Q: What does revPBE give for Ta3AlC [Pm-3m, no. 221]?
A: The near-Fermi-level density of states (DOS, window half-width ≈ 0.2 eV) is 1.343 states/eV per atom.

Q: What does PBE give for In3Te2S [P-3m1, no. 164] (-0.75% biaxial strain in the (0001) plane)?
A: The near-Fermi-level density of states (DOS, window half-width ≈ 0.2 eV) is 0.436 states/eV per atom, the E(ε) − E(0) is 0.511 meV per atom and the average in-plane stress (tensile positive) is -0.452 GPa.

Q: What does PBE give for GeSnCSe [R3m, no. 160] (at 2 GPa)?
A: The near-Fermi-level density of states (DOS, window half-width ≈ 0.2 eV) is 0.382 states/eV per atom and the mean Fermi speed is 7.472 10⁵ m/s.

Q: What does rSCAN give for CoNiCu2 [P3m1, no. 156]?
A: The near-Fermi-level density of states (DOS, window half-width ≈ 0.2 eV) is 0.712 states/eV per atom, the mean Fermi speed is 4.069 10⁵ m/s, the near-EF spin polarization is -58.44 % and the highest spin magnetic moment among all atomic sites is 1.980 μB.